First-principles data

Formula, System, Method, Remark, Nearest-neighbour distance from the molecule's H to surface Hf [Å], sum of the Bader net atomic charges over the adsorbed molecule [e]
amorphous HfO2 with 6.7 OH per nm², "H2 adsorbed on a full inhibitor layer of acetylacetone (enol) (bound by Hacac + OH* → C5H7O2* + H2O; 3.3 per nm²), 1.19 nm² cell", r²SCAN+rVV10, one patch of a glass that a learned potential made, 3.03, -0.01